DFT results

With DFT-r2SCAN, we obtain for Pd3Sb2 (Ibam, orthorhombic) a length of lattice vector a of 6.601 Å, a b-axis lattice constant of 10.91 Å, a unit-cell edge length c of 5.314 Å, a density of 9.764 g/cm3 and a mean nearest-neighbor separation of 2.643 Å. With DFT-r2SCAN, we obtain for AgCu3Pd2 (P4/mmm, tetragonal) a length of lattice vector a of 3.022 Å, a unit-cell edge length c of 8.917 Å, a density of 10.42 g/cm3 and a mean nearest-neighbor separation of 2.586 Å. With HSE06+D3, we obtain for I6NaTa (C2/m, monoclinic) (+2% biaxial strain in the (010) plane) a length of lattice vector a of 7.735 Å, a b-axis lattice constant of 12.33 Å, a unit-cell edge length c of 7.476 Å, a density of 4.769 g/cm3, a mean nearest-neighbor separation of 2.794 Å and a smallest first-neighbour distance of sodium of 3.161 Å. With r2SCAN+D3(BJ), we obtain for Pt3Se7TeZr (P3m1, trigonal) (at 1 GPa) a length of lattice vector a of 3.773 Å, a unit-cell edge length c of 21.47 Å, a density of 8.514 g/cm3, a mean nearest-neighbor separation of 2.574 Å, a smallest first-neighbour distance of selenium of 2.515 Å and a longest Se bond length in the first coordination shell of 2.690 Å.